formula  symmetry  system  theory  remark  result
KCo2As2  I4/mmm  -  AM05  -  average DOS within approximately ±0.2 eV of the Fermi level 0.507 states/eV per atom
tetragonal Ga1 Ge1 La1  No. 109  -  PBEsol  -  average DOS within approximately ±0.2 eV of the Fermi level 0.339 states/eV per atom
rhombohedral Ag1 In2  No. 160  under 1.5 GPa  PBE  -  average DOS within approximately ±0.2 eV of the Fermi level 0.389 states/eV per atom
tetragonal Ru2 Ta1 V1  No. 123  under biaxial strain of -2.25% in the (001) plane, other dimensions fixed  LDA  -  average DOS within approximately ±0.2 eV of the Fermi level 0.893 states/eV per atom; average electron speed at the Fermi level 3.840 10⁵ m/s
cubic Pd1 Si1  No. 198  fixed CoSi cell  PBE  -  average DOS within approximately ±0.2 eV of the Fermi level 0.301 states/eV per atom
VN  Fm-3m  on the lattice of NbN  PBE  -  average DOS within approximately ±0.2 eV of the Fermi level 1.306 states/eV per atom; average electron speed at the Fermi level 2.677 10⁵ m/s; largest local spin magnetic moment μ_spin 1.089 μ_B
NaCl-type ScS  -  -  PBE  -  average DOS within approximately ±0.2 eV of the Fermi level 0.542 states/eV per atom; average electron speed at the Fermi level 7.145 10⁵ m/s; VRH shear modulus G 54.67 GPa; polycrystalline Young's modulus (Hill) 138.8 GPa; elastic stiffness coefficient c11 240.1 GPa; elastic stiffness coefficient c12 30.42 GPa
monoclinic Re1 S4 W1  No. 8  under biaxial strain of +3% in the (100) plane, other dimensions fixed  r2SCAN+D3(BJ)  doubtful: the average over energy may be far from the value at the Fermi level itself, and can even change the other way  average DOS within approximately ±0.2 eV of the Fermi level 0.426 states/eV per atom
BC8 Ge  -  under biaxial strain of -3% in the (111) plane, other dimensions fixed  rev-vdW-DF2  -  average DOS within approximately ±0.2 eV of the Fermi level 0.208 states/eV per atom; strain-induced change in total energy 17.85 meV atom⁻¹; average in-plane stress (tensile positive) -4.546 GPa
cubic Mo1 Si1  No. 198  under biaxial strain of +2.4% in the (110) plane, other dimensions fixed  PBE  -  average DOS within approximately ±0.2 eV of the Fermi level 0.728 states/eV per atom; strain-induced change in total energy 24.33 meV atom⁻¹; average in-plane stress (tensile positive) 10.74 GPa
CdSn2ZnO4  Pmm2  at 6 GPa  PBE+D3(BJ)  -  average DOS within approximately ±0.2 eV of the Fermi level 0.119 states/eV per atom
monoclinic Al5 Cu4 Ni1  No. 12  -  PBE  -  average DOS within approximately ±0.2 eV of the Fermi level 0.247 states/eV per atom
Nb2Se5  I4/mmm  at 2 GPa  RPBE  -  average DOS within approximately ±0.2 eV of the Fermi level 0.522 states/eV per atom
rhombohedral N2 V1 Zr1  No. 166  -  r2SCAN  -  average DOS within approximately ±0.2 eV of the Fermi level 0.467 states/eV per atom; average electron speed at the Fermi level 4.530 10⁵ m/s
tetragonal Fe4 Mn1  No. 139  +2% (001) biaxial strain  PBE  doubtful  average DOS within approximately ±0.2 eV of the Fermi level 1.026 states/eV per atom; spin polarization ratio near the Fermi energy 4.12 %; largest local spin magnetic moment μ_spin 2.420 μ_B; strain-induced change in total energy 8.766 meV atom⁻¹; average in-plane stress (tensile positive) 5.361 GPa
monoclinic Ge5 Sn3  No. 6  -  MS2  -  average DOS within approximately ±0.2 eV of the Fermi level 0.097 states/eV per atom